Calculations on the (130) surface of Ca₄SmO(BO₃)₃ [Cm] with r2SCAN meta-GGA yield a surface energy of 1.07 J/m².
With r²SCAN+rVV10, we obtain for the (11-20) surface of ScInS3 [R3c] a surface energy of 0.81 J/m².